## the gas-phase reaction Pd(hfac)2 + HF → PdF(hfac) + Hhfac, hfac: hexafluoroacetylacetonato
ωB97M-V//PBE0-D3(BJ) results
remark: not checked against measurements
ΔrH(298 K): 169.5 kJ mol⁻¹
Gibbs free energy of reaction at 298 K and 1 bar: 145 kJ mol⁻¹
Gibbs free energy of reaction at 500 K and 1 bar: 127 kJ mol⁻¹
Gibbs free energy of reaction at 700 K and 1 bar: 110 kJ mol⁻¹

## cyclo[CCHCH(O)CHCH] adsorbed on Ru(10-11)
rev-vdW-DF2 results
net atoms-in-molecules (AIM) charge of the adsorbate: -1.02 e
adsorption-induced work function shift Δφ for a surface area of 0.93 nm² per adsorbate: -0.47 eV
largest harmonic frequency of the adsorbed species: 3070 1/cm

## gaseous WCl5(OEt)⁻, doublet, anion of: pentachloro(ethoxo)tungsten
ωB97X-D3(BJ) results
largest Cl–W–O bond angle: 170 deg

## Cp adsorbed on Si-terminated MnP-type RhSi(011) (axes b < a < c)
RPBE//rev-vdW-DF2 results
remark: the same calculation in rev-vdW-DF2 missed its lab check
energy of formation from CH4(g) and H2(g): 6.45 eV

## surface reaction SiI2CH2CHCH2_ads → CH2CHCH2_ads + SiI2_ads on NiSi2(111), Si termination
harmonic transition-state theory on r²SCAN+rVV10//rev-vdW-DF2 results
remark: the same calculation in rev-vdW-DF2 missed its lab check on barriers; a reactant or product has no intact minimum; further bonds break past the saddle
log₁₀ of the forward rate constant kf (s⁻¹) at 200 °C: 1.6
log₁₀ of the forward rate constant kf (s⁻¹) at 300 °C: 3.9
log₁₀ of the forward rate constant kf (s⁻¹) at 400 °C: 5.5

## amorphous InGaZnO4 of low density (5.24 g/cm³), In atom (bonded to 5 O; to 6 O without the defect; 2.06 Å from the defect) at an O vacancy holding one H (charge -1; as H on metal; the missing O was bonded to 2 In and 2 Zn; nearest metals In at 1.7 Å, Zn at 1.8 Å, In at 2.1 Å, Zn at 2.3 Å and Ga at 3.4 Å)
r²SCAN results
remark: such values missed their lab check, which had only other elements; a learned potential made the glass; it may ionize in a larger cell; metals trap two of the electrons, and in HSE06 such forms are almost never as stable as charge +1
C_Q(¹¹⁵In): -221 MHz
quadrupolar asymmetry parameter ηQ: 0.72

## amorphous SiO2 surface carrying 4.1 × 10¹⁴ OH/cm², band of the bend of SiH bonded to two Cl and O (mixed with the skeletal bend at SiH bonded to two Cl and O; the higher in wavenumber of 2 such; one mode per cell) at the reacting site after the step O-H* + SiHCl3 → O-SiHCl2* + HCl, supercell cross-section 1.5 nm²
rev-vdW-DF2 results
remark: not checked against measurements; one small patch, and a learned potential made the glass; the product may have lower forms
IR intensity per cell with the field normal to the surface: 4.5 km/mol

## Ta substituting for Al at the 180° domain wall on (10-10) in wurtzite AlN, IDB*-type inversion domain wall (zigzag), defect in the +2 charge state, areal defect density 1/93 Å⁻²
r²SCAN+rVV10 results
remark: not checked against measurements; uncorrected for its images' field, which can attract the wall
defect binding energy at the domain wall, where positive values favour binding: 0.106 eV
defect energy offset between the two domains, magnitude: 0.000 eV

## LuIrGe (Pnma), r2SCAN structure, axes b < a < c
LAK results
⟨vF⟩: 4.07 ×10⁵ m/s

## single H2O inserted into amorphous In-Ga-Zn oxide (2:1:2 cation ratio) as an intact molecule or an OH pair, at a site beside a void where it rests at charge 0 as two hydroxyls, with O bonded to Zn at 2.09 Å, In at 2.25 Å, In at 2.29 Å, and O bonded to Zn at 1.95 Å, In at 2.30 Å, Fermi level at the conduction band minimum, against water vapour
DD-PBE0 results
remark: a learned potential made the glass; not checked against measurements, and a related check on crystals missed; without dispersion; one site in one model
formation energy in charge state 0: -1.16 eV

## a-InGaZnO (In:Ga:Zn = 2:1:1), O atom (of a hydroxyl; neighbours Ga at 1.93 Å (which has 4 O), Zn at 2.01 Å (5 O), In at 2.30 Å (6 O); H at 0.974 Å; 0.97 Å from the defect) at interstitial H (charge -1; as a hydroxyl; nearest metals Ga at 2.3 Å, Zn at 2.5 Å, In at 2.7 Å, In at 2.8 Å and Zn at 2.8 Å)
r²SCAN ΔSCF results
remark: a learned potential made the glass; it may ionize in a larger cell; metals trap two of the electrons, and in HSE06 such forms are almost never as stable as charge +1; includes a lasting rearrangement of the glass; without the cell's charged background, about 0.2 eV higher per unit of positive charge
O 1s core-level shift (CLS) from the mean O binding energy in the pristine film: 2.30 eV

## gaseous Mo(C6H6)(CO)2, name: (benzene)dicarbonylmolybdenum
binary-encounter-Bethe (BEB) theory on Hartree-Fock orbitals with an ωB97M-V threshold results
remark: not checked against measurements; Hartree-Fock's electronic state may differ from DFT's
maximum total electron-impact ionization cross section: 23.8 Å²
energy of the electron-impact ionisation cross-section maximum: 77 eV

## amorphous AlN, one H2O molecule, at one cell's lowest site, centred 2.15 Å from the nearest atom of the undisturbed glass, closest contact H to N 1.44 Å
r²SCAN+rVV10 results
remark: not checked against measurements; a learned potential made the glass; for the intact gas, which may also react with the glass
solution energy E_sol (gas-phase reference, negative = bound): 0.32 eV
ZPE correction to E_sol: 0.08 eV

## a 2-atom Ru cluster on bare C54-TiSi2(001), lowest form found, including any reaction with the surface
RPBE results
remark: the same calculation in r2SCAN+rVV10 missed its lab check; may include a change of the surface itself; it reacts with the surface, and a lower structure may well be missing; the thin slab distorts; the surface is metastable, as it has a lower form
−E_form per atom of the adsorbed cluster, relative to isolated adatoms (positive = stable): -0.51 eV
excess energy per atom relative to the bulk metal: -0.07 eV
binding energy per atom relative to free atoms (positive = bound): 6.05 eV

## a-InGaZnO (In:Ga:Zn = 1:1:4), O atom (bonded to 2 In and 1 Zn at 1.88 to 2.06 Å), undefected host, quenched structure no. 3
r²SCAN results
remark: such values missed their lab check; a learned potential made the glass
nuclear quadrupole coupling constant C_Q of ¹⁷O: 3.28 MHz
quadrupolar asymmetry parameter ηQ: 0.65

## molybdenum (Im-3m, cubic), vacancy-mediated W diffusion, occupying the Mo lattice site, associated with a missing Mo atom
r²SCAN results
QTAIM charge of W in the ground-state configuration: -0.16 e
magnetic moment of W in the lowest-energy state: 0.0 μ_B
defect relaxation volume in the ground state: -5.8 Å^3
shortest W-Mo distance in the lowest-energy state: 2.73 Å